{"compound": "single layer of NbOI₂-type NbOI₂", "system": "at +4% strain along the halogen-bridged axis with the other axis held, relaxed from a polar start", "method": "r²SCAN", "remark": "not checked against measurements", "lattice constant along the metal-oxygen chain axis [Å]": 3.916, "lattice constant along the halogen-bridged axis [Å]": 7.852, "thickness between its outer atomic planes [Å]": 4.51, "metal dimerization (long minus short metal-metal distance across the halogen bridges) [Å]": 1.321, "in-plane 2D polarization [pC/m]": 127, "effective charge of a metal atom over its polar displacement [e]": 9.3}
{"compound": "non-crystalline Ga-Zn oxide of metal composition Ga:Zn = 1:5", "system": "Zn atom (bonded to 4 O at 1.94 to 2.01 Å), defect-free, quenched sample 3", "method": "LAK on r²SCAN geometries", "remark": "such values missed their lab check; a learned potential made the glass", "quadrupole coupling C_Q of ⁶⁷Zn [MHz]": -9.5}